HSE06 gives Ca6PbN2Se (Fm-3m) an enthalpy of formation of -1.1 eV per atom.
HSE06 gives NaCu3TiSe4 (P-43m) an enthalpy of formation of -0.9 eV per atom.
r2SCAN+rVV10 predicts that Mg2PdAgGeSb (I212121) has an enthalpy of formation of -0.3 eV per atom.
PBEsol gives Ga13O2N11 (I-4m2) an enthalpy of formation of -0.6 eV per atom.
r2SCAN predicts that Cs2BaSb (F-43m) has an enthalpy of formation of -0.4 eV per atom.
r2SCAN gives Ra2Pd2Au (Cmce) an enthalpy of formation of -0.6 eV per atom.
r2SCAN predicts that LaTaO4 (P21/c) has an enthalpy of formation of -3.5 eV per atom.
r2SCAN predicts that ThAu2 (P6/mmm) has an enthalpy of formation of -0.8 eV per atom.
r2SCAN predicts that CaTi2SnO6 (Pmc21) has an enthalpy of formation of -2.9 eV per atom.
PBEsol gives LaNiO3 (R-3c) an enthalpy of formation of -2.2 eV per atom.
r2SCAN predicts that Mn2Fe3Co4 (I4/mmm) has an enthalpy of formation of -0.2 eV per atom.
rev-vdW-DF2 predicts that Ge3Te4 (R-3m) has an enthalpy of formation of -0.1 eV per atom.